Calculated properties

1. amorphous In2O3, one He atom, at one cell's bottleneck, in a ring of 4 In and 4 O atoms, centred 1.68 Å from the nearest atom of the undisturbed glass, closest contact He to O 2.03 Å: r²SCAN on r²SCAN+rVV10 geometries (remark: not checked against measurements; a learned potential made the glass; a lower path may be missing) permeation barrier (highest point on the lowest-barrier path through the glass, relative to the free gas) 2.07 eV, migration barrier from the lowest-energy site to the highest saddle point on the most favorable path through the glass 1.52 eV
2. Sc2O3 in the amorphous state, one triplet O2 molecule: r²SCAN on r²SCAN+rVV10 geometries (remark: not checked against measurements; a learned potential made the glass; the search can miss sites where the gas takes an electron or reacts; for the intact gas, which may also react with the glass; may be too low, as a cell with no path isn't counted; in some cells what the saddle joins is unconfirmed, or the gas is partly an ion, which semilocal DFT favours, or some of the gas's spin passes to the glass, or a lower path may be missing, or the top is approximate, as no saddle converged, or one of the path's saddles is unconfirmed, so the barrier may be too low) median permeation barrier over 4 cells (highest point on the lowest-barrier path through the glass, relative to the free gas) 4.15 eV, median diffusion barrier over 4 cells (highest point on the lowest-barrier path through the glass, relative to the lowest-energy site) 2.64 eV
3. amorphous organosilicate dielectric (SiCOH) containing one -CH3 group per silicon atom (simulated as Si22C22O33H66), one NO molecule, single-cell bottleneck, center-to-nearest-atom distance 1.61 Å in the pristine glass, closest approach 2.47 Å between O and H: r²SCAN on r²SCAN+rVV10 geometries (remark: not checked against measurements; the glass is a bond-switching model; the search can miss sites where the gas takes an electron or reacts; what the saddle joins is unconfirmed; a lower path may be missing; the top is approximate, as no saddle converged) permeation barrier (highest point on the lowest-barrier path through the glass, relative to the free gas) 0.31 eV, migration barrier from the lowest-energy site to the highest saddle point on the most favorable path through the glass 0.39 eV
4. GeSe2 in the amorphous state, one H2 molecule, single-cell bottleneck, center-to-nearest-atom distance 2.59 Å in the pristine glass, closest approach 2.77 Å between H and Se: rev-vdW-DF2 on r²SCAN+rVV10 geometries (remark: not checked against measurements; a learned potential made the glass) permeation barrier (highest point on the lowest-barrier path through the glass, relative to the free gas) 0.32 eV, migration barrier from the lowest-energy site to the highest saddle point on the most favorable path through the glass 0.47 eV
5. LaAlO3 in the amorphous state, one He atom, at one cell's bottleneck, in a ring of 2 Al, 2 La and 4 O atoms, centred 1.2 Å from the nearest atom of the undisturbed glass, closest contact He to O 2.18 Å: rev-vdW-DF2 on r²SCAN+rVV10 geometries (remark: not checked against measurements; a learned potential made the glass; bonds of the glass change) permeation barrier (highest point on the lowest-barrier path through the glass, relative to the free gas) 1.21 eV, migration barrier from the lowest-energy site to the highest saddle point on the most favorable path through the glass 0.95 eV
6. amorphous Si2N2O, one H2O molecule, at one cell's bottleneck, in a ring of 6 Si, 4 N and 2 O atoms, centred 1.89 Å from the nearest atom of the undisturbed glass, closest contact H to O 1.29 Å: PBE0-D3(BJ) on r²SCAN+rVV10 geometries (remark: not checked against measurements; a learned potential made the glass; for the intact gas, which may also react with the glass) permeation barrier (highest point on the lowest-barrier path through the glass, relative to the free gas) 2.82 eV, migration barrier from the lowest-energy site to the highest saddle point on the most favorable path through the glass 3.52 eV
7. BPSG with an atomic ratio B:P:Si = 3:2:14 (modeled as Si28B6P4O75), one triplet O2 molecule, at one cell's bottleneck, in a ring of 5 Si, 3 B, 2 P and 10 O atoms, centred 2.05 Å from the nearest atom of the undisturbed glass, closest contact O to B 2.48 Å: r²SCAN+rVV10 (remark: not checked against measurements; the glass is a bond-switching model; the search can miss sites where the gas takes an electron or reacts) permeation barrier (highest point on the lowest-barrier path through the glass, relative to the free gas) 0.69 eV, migration barrier from the lowest-energy site to the highest saddle point on the most favorable path through the glass 1.02 eV, change in the permeation barrier due to zero-point motion 0.05 eV
8. amorphous La2Si2O7, one N2 molecule, at one cell's bottleneck, in a ring of 2 La, 3 Si and 5 O atoms, centred 0.7 Å from the nearest atom of the undisturbed glass, closest contact N to O 2.47 Å: rev-vdW-DF2 on r²SCAN+rVV10 geometries (remark: not checked against measurements; a learned potential made the glass; bonds of the glass change) permeation barrier (highest point on the lowest-barrier path through the glass, relative to the free gas) 2.49 eV